Simulation summary

Crystal	System	Theory	Remark	Result
Sn-doped BAs (F-43m, 6.25% of B sites substituted, 2.3×10²¹ cm⁻³)	periodic array of neutral dopants, at the undoped r2SCAN lattice, no spin-orbit coupling	HSE06 on r²SCAN geometries	this method missed its lab check	theoretical change in the band gap (undoped host with as many electrons in jellium) -0.066 eV; optical effective mass (undoped host with as many electrons in jellium) 0.386 m_e; unscreened plasma energy (undoped host with as many electrons in jellium) 2.86 eV
Re-doped InGaZnO4 (R3m, 11.1% of Zn sites substituted, 1.4×10²¹ cm⁻³)	crystal with Ga and Zn in separate layers, periodic array of neutral dopants, at the undoped r2SCAN lattice, site symmetry 1, no spin-orbit coupling	LAK on r²SCAN geometries	the same calculation in HSE06 missed its lab check; another form is close in energy, and other methods may prefer it	theoretical change in the band gap (undoped host with as many electrons in jellium) 0.017 eV; rise of the absorption edge (undoped host with as many electrons in jellium) 1.343 eV; optical effective mass (undoped host with as many electrons in jellium) 0.465 m_e; unscreened plasma energy (undoped host with as many electrons in jellium) 2.01 eV
rutile GeO2 (P42/mnm) with Sb on 4.17% of the Ge sites (1.5×10²¹ cm⁻³)	periodic array of neutral dopants, at the undoped r2SCAN lattice, no spin-orbit coupling	DFT-r2SCAN	the same calculation in HSE06 missed its lab check	theoretical change in the band gap (undoped host with as many electrons in jellium) 0.002 eV; rise of the absorption edge (undoped host with as many electrons in jellium) 1.526 eV; optical effective mass (undoped host with as many electrons in jellium) 0.491 m_e; unscreened plasma energy (undoped host with as many electrons in jellium) 2.05 eV
ZnTe (F-43m) with Cu on 6.25% of the Zn sites (1.1×10²¹ cm⁻³)	periodic array of neutral dopants, at the undoped r2SCAN+rVV10 lattice, no spin-orbit coupling	TASK on r²SCAN geometries	the same calculation in HSE06 missed its lab check	theoretical change in the band gap (undoped host with as many holes in jellium) 0.024 eV; rise of the absorption edge (undoped host with as many holes in jellium) 0.474 eV; optical effective mass (undoped host with as many holes in jellium) 0.542 m_e; unscreened plasma energy (undoped host with as many holes in jellium) 1.68 eV
bulk GaSb (F-43m) in which 1.56% of the antimony sites are occupied by tellurium (impurity density 2.7×10²⁰ cm⁻³)	periodic array of neutral dopants, at the undoped r2SCAN+rVV10 lattice, no spin-orbit coupling	LAK on r²SCAN geometries	the same calculation in HSE06 missed its lab check	theoretical change in the band gap (undoped host with as many electrons in jellium) -0.003 eV
Ia-3 phase of In2O3 with bromine incorporated at 2.08% of its oxygen sites (9.5×10²⁰ dopants per cm³)	periodic array of neutral dopants, at the undoped r2SCAN lattice, no spin-orbit coupling	TASK on r²SCAN geometries	the same calculation in HSE06 missed its lab check	theoretical change in the band gap (undoped host with as many electrons in jellium) -0.053 eV; rise of the absorption edge (undoped host with as many electrons in jellium) 1.084 eV; optical effective mass (undoped host with as many electrons in jellium) 0.395 m_e; unscreened plasma energy (undoped host with as many electrons in jellium) 1.83 eV
SiGe (F-43m) with Be on 6.25% of the Si sites (1.5×10²¹ cm⁻³)	ordered alloy, periodic array of neutral dopants, at the undoped r2SCAN lattice, no spin-orbit coupling	HSE06 on r²SCAN geometries	this method missed its lab check	theoretical change in the band gap (undoped host with as many holes in jellium) 0.004 eV; optical effective mass (undoped host with as many holes in jellium) 0.387 m_e; unscreened plasma energy (undoped host with as many holes in jellium) 3.23 eV
bulk GaP (F-43m) in which 3.12% of the phosphorus sites are occupied by sulfur (impurity density 7.7×10²⁰ cm⁻³)	periodic array of neutral dopants, at the undoped r2SCAN lattice, no spin-orbit coupling	DFT-r2SCAN	the same calculation in HSE06 missed its lab check	theoretical change in the band gap (undoped host with as many electrons in jellium) -0.009 eV